Simulation summary

crystal, symmetry, functional, result
orthorhombic Sc3Zn4Ga4, #71, DFT-r2SCAN, imaginary part of the dielectric constant due to interband transitions at 3 eV 19; imaginary part of the dielectric constant due to interband transitions at 5 eV 9.1
ScPt4Al3, R-3m, DFT-r2SCAN, imaginary part of the dielectric constant due to interband transitions at 0.5 eV 52; imaginary part of the dielectric constant due to interband transitions at 0.75 eV 42; imaginary part of the dielectric constant due to interband transitions at 1 eV 50; imaginary part of the dielectric constant due to interband transitions at 1.25 eV 37; imaginary part of the dielectric constant due to interband transitions at 1.5 eV 26; imaginary part of the dielectric constant due to interband transitions at 2 eV 15
monoclinic Ag7In2Ga2, #12, DFT-r2SCAN, imaginary part of the dielectric constant due to interband transitions at 0.5 eV 106; imaginary part of the dielectric constant due to interband transitions at 0.75 eV 72; imaginary part of the dielectric constant due to interband transitions at 1 eV 54; imaginary part of the dielectric constant due to interband transitions at 1.25 eV 49; imaginary part of the dielectric constant due to interband transitions at 1.5 eV 38; imaginary part of the dielectric constant due to interband transitions at 2 eV 21
monoclinic La3Pt4Al2, #12, DFT-r2SCAN, imaginary part of the dielectric constant due to interband transitions at 0.5 eV 72; imaginary part of the dielectric constant due to interband transitions at 0.75 eV 53; imaginary part of the dielectric constant due to interband transitions at 1 eV 37; imaginary part of the dielectric constant due to interband transitions at 1.25 eV 24; imaginary part of the dielectric constant due to interband transitions at 1.5 eV 21; imaginary part of the dielectric constant due to interband transitions at 2 eV 14
CaTiSe3, P63/mmc, r²SCAN+rVV10, imaginary part of the dielectric constant due to interband transitions at 0.5 eV 18; imaginary part of the dielectric constant due to interband transitions at 0.75 eV 8.2; imaginary part of the dielectric constant due to interband transitions at 1 eV 8.5; imaginary part of the dielectric constant due to interband transitions at 1.25 eV 11; imaginary part of the dielectric constant due to interband transitions at 1.5 eV 12; imaginary part of the dielectric constant due to interband transitions at 2 eV 7.9
Ca2Ni4InSb3, P-4m2, DFT-r2SCAN, imaginary part of the dielectric constant due to interband transitions at 0.5 eV 45; imaginary part of the dielectric constant due to interband transitions at 0.75 eV 27; imaginary part of the dielectric constant due to interband transitions at 1 eV 22; imaginary part of the dielectric constant due to interband transitions at 1.25 eV 16; imaginary part of the dielectric constant due to interband transitions at 1.5 eV 13; imaginary part of the dielectric constant due to interband transitions at 2 eV 12
NbCu2, P6/mmm, DFT-r2SCAN, imaginary part of the dielectric constant due to interband transitions at 0.5 eV 12; imaginary part of the dielectric constant due to interband transitions at 0.75 eV 19; imaginary part of the dielectric constant due to interband transitions at 1 eV 28; imaginary part of the dielectric constant due to interband transitions at 1.25 eV 37; imaginary part of the dielectric constant due to interband transitions at 1.5 eV 45; imaginary part of the dielectric constant due to interband transitions at 2 eV 39
tetragonal Pd9Zn2Bi, #123, DFT-r2SCAN, imaginary part of the dielectric constant due to interband transitions at 3 eV 12; imaginary part of the dielectric constant due to interband transitions at 5 eV 5.3
CaLa2Si2, P4/mbm, DFT-r2SCAN, imaginary part of the dielectric constant due to interband transitions at 0.5 eV 8.6; imaginary part of the dielectric constant due to interband transitions at 0.75 eV 8.9; imaginary part of the dielectric constant due to interband transitions at 1 eV 15; imaginary part of the dielectric constant due to interband transitions at 1.25 eV 17; imaginary part of the dielectric constant due to interband transitions at 1.5 eV 20; imaginary part of the dielectric constant due to interband transitions at 2 eV 20
monoclinic Y6CSe2S3, #12, DFT-r2SCAN, imaginary part of the dielectric constant due to interband transitions at 3 eV 3.2; imaginary part of the dielectric constant due to interband transitions at 5 eV 5.0
tetragonal LaPtSi, #109, DFT-r2SCAN, imaginary part of the dielectric constant due to interband transitions at 3 eV 10; imaginary part of the dielectric constant due to interband transitions at 5 eV 8.4
tetragonal Mg4Pd2Zn, #123, DFT-r2SCAN, imaginary part of the dielectric constant due to interband transitions at 3 eV 4.6; imaginary part of the dielectric constant due to interband transitions at 5 eV 3.0
monoclinic Rh4GeSi3, #6, DFT-r2SCAN, imaginary part of the dielectric constant due to interband transitions at 0.5 eV 25; imaginary part of the dielectric constant due to interband transitions at 0.75 eV 10; imaginary part of the dielectric constant due to interband transitions at 1 eV 6.7; imaginary part of the dielectric constant due to interband transitions at 1.25 eV 6.8; imaginary part of the dielectric constant due to interband transitions at 1.5 eV 7.7; imaginary part of the dielectric constant due to interband transitions at 2 eV 13
hexagonal YPt2Sn, #194, DFT-r2SCAN, imaginary part of the dielectric constant due to interband transitions at 0.5 eV 38; imaginary part of the dielectric constant due to interband transitions at 0.75 eV 20; imaginary part of the dielectric constant due to interband transitions at 1 eV 39; imaginary part of the dielectric constant due to interband transitions at 1.25 eV 27; imaginary part of the dielectric constant due to interband transitions at 1.5 eV 15; imaginary part of the dielectric constant due to interband transitions at 2 eV 11
monoclinic SrIr2Sb2, #12, DFT-r2SCAN, imaginary part of the dielectric constant due to interband transitions at 3 eV 11; imaginary part of the dielectric constant due to interband transitions at 5 eV 7.0
tetragonal Ca2Rh3PdGa4, #115, DFT-r2SCAN, imaginary part of the dielectric constant due to interband transitions at 3 eV 8.8; imaginary part of the dielectric constant due to interband transitions at 5 eV 4.2
tetragonal AcMg2In2, #139, DFT-r2SCAN, imaginary part of the dielectric constant due to interband transitions at 3 eV 16; imaginary part of the dielectric constant due to interband transitions at 5 eV 3.9
rhombohedral AgPd6Se8, #148, DFT-r2SCAN, imaginary part of the dielectric constant due to interband transitions at 3 eV 7.4; imaginary part of the dielectric constant due to interband transitions at 5 eV 5.3
tetragonal La2PtGa10, #139, DFT-r2SCAN, imaginary part of the dielectric constant due to interband transitions at 0.5 eV 96; imaginary part of the dielectric constant due to interband transitions at 0.75 eV 55; imaginary part of the dielectric constant due to interband transitions at 1 eV 36; imaginary part of the dielectric constant due to interband transitions at 1.25 eV 31; imaginary part of the dielectric constant due to interband transitions at 1.5 eV 31; imaginary part of the dielectric constant due to interband transitions at 2 eV 29
Ca2Co5C4, Fmmm, DFT-r2SCAN, imaginary part of the dielectric constant due to interband transitions at 0.5 eV 24; imaginary part of the dielectric constant due to interband transitions at 0.75 eV 16; imaginary part of the dielectric constant due to interband transitions at 1 eV 17; imaginary part of the dielectric constant due to interband transitions at 1.25 eV 17; imaginary part of the dielectric constant due to interband transitions at 1.5 eV 19; imaginary part of the dielectric constant due to interband transitions at 2 eV 18
tetragonal Ti2Mn2RuIrSi2, #115, DFT-r2SCAN, imaginary part of the dielectric constant due to interband transitions at 3 eV 28; imaginary part of the dielectric constant due to interband transitions at 5 eV 15
hexagonal YPt2In3, #191, DFT-r2SCAN, imaginary part of the dielectric constant due to interband transitions at 3 eV 13; imaginary part of the dielectric constant due to interband transitions at 5 eV 6.3
La4Sb3, I-43d, r²SCAN+rVV10, imaginary part of the dielectric constant due to interband transitions at 0.5 eV 36; imaginary part of the dielectric constant due to interband transitions at 0.75 eV 21; imaginary part of the dielectric constant due to interband transitions at 1 eV 20; imaginary part of the dielectric constant due to interband transitions at 1.25 eV 14; imaginary part of the dielectric constant due to interband transitions at 1.5 eV 11; imaginary part of the dielectric constant due to interband transitions at 2 eV 6.3
orthorhombic Fe2Zn, #63, DFT-r2SCAN, imaginary part of the dielectric constant due to interband transitions at 0.5 eV 54; imaginary part of the dielectric constant due to interband transitions at 0.75 eV 25; imaginary part of the dielectric constant due to interband transitions at 1 eV 22; imaginary part of the dielectric constant due to interband transitions at 1.25 eV 22; imaginary part of the dielectric constant due to interband transitions at 1.5 eV 21; imaginary part of the dielectric constant due to interband transitions at 2 eV 17
Tl2RhF8, C2/m, DFT-r2SCAN, imaginary part of the dielectric constant due to interband transitions at 0.5 eV 8.2; imaginary part of the dielectric constant due to interband transitions at 0.75 eV 3.3; imaginary part of the dielectric constant due to interband transitions at 1 eV 2.7; imaginary part of the dielectric constant due to interband transitions at 1.25 eV 2.2; imaginary part of the dielectric constant due to interband transitions at 1.5 eV 2.0; imaginary part of the dielectric constant due to interband transitions at 2 eV 3.1
orthorhombic La3Rh2Au2Ge4, #71, DFT-r2SCAN, imaginary part of the dielectric constant due to interband transitions at 0.5 eV 37; imaginary part of the dielectric constant due to interband transitions at 0.75 eV 26; imaginary part of the dielectric constant due to interband transitions at 1 eV 21; imaginary part of the dielectric constant due to interband transitions at 1.25 eV 18; imaginary part of the dielectric constant due to interband transitions at 1.5 eV 17; imaginary part of the dielectric constant due to interband transitions at 2 eV 16
tetragonal Ca2PtSi2, #127, DFT-r2SCAN, imaginary part of the dielectric constant due to interband transitions at 3 eV 15; imaginary part of the dielectric constant due to interband transitions at 5 eV 7.4
tetragonal Ca4ZnGa, #123, DFT-r2SCAN, imaginary part of the dielectric constant due to interband transitions at 3 eV 3.0; imaginary part of the dielectric constant due to interband transitions at 5 eV 3.6
SrGa3Ge, I4mm, DFT-r2SCAN, imaginary part of the dielectric constant due to interband transitions at 0.5 eV 48; imaginary part of the dielectric constant due to interband transitions at 0.75 eV 38; imaginary part of the dielectric constant due to interband transitions at 1 eV 29; imaginary part of the dielectric constant due to interband transitions at 1.25 eV 25; imaginary part of the dielectric constant due to interband transitions at 1.5 eV 24; imaginary part of the dielectric constant due to interband transitions at 2 eV 23
β-lanthanum, -, DFT-r2SCAN, imaginary part of the dielectric constant due to interband transitions at 3 eV 7.2; imaginary part of the dielectric constant due to interband transitions at 5 eV 2.7
Y2Pd9Pt, P4/mmm, DFT-r2SCAN, imaginary part of the dielectric constant due to interband transitions at 0.5 eV 56; imaginary part of the dielectric constant due to interband transitions at 0.75 eV 47; imaginary part of the dielectric constant due to interband transitions at 1 eV 50; imaginary part of the dielectric constant due to interband transitions at 1.25 eV 30; imaginary part of the dielectric constant due to interband transitions at 1.5 eV 25; imaginary part of the dielectric constant due to interband transitions at 2 eV 13
rhombohedral Hf2GeSb, #160, DFT-r2SCAN, imaginary part of the dielectric constant due to interband transitions at 3 eV 18; imaginary part of the dielectric constant due to interband transitions at 5 eV 10